Calculated properties

* Ga5PAs3Sb (R3m): HISS+SOC computed minimum direct energy gap 0.565 eV
* CdCu2S2SiTe2 (C2): DFT (PBEsol) atomic volume 23 Å³ per atom
* NaAgSe (P63/mmc): HSE06 hybrid DFT mass per unit volume 5.075 g/cc, mean NN distance 2.818 Å, lattice parameter a 4.505 Å, lattice parameter c 7.812 Å, mean distance between the sodium site and the 12 closest atoms 3.253 Å
* 4H-SZn, uniaxial strain ε = -0.5% along [0001]: Stillinger-Weber (force field) strain energy 0.087 meV per atom, σ (uniaxial, tension positive) -0.354 GPa